At the r2SCAN+SOC level, a Ba3Pd3Cu(001) slab (space group C2/m) (film 14.9 angstroms in thickness) shows a work function φ of 2.45 eV.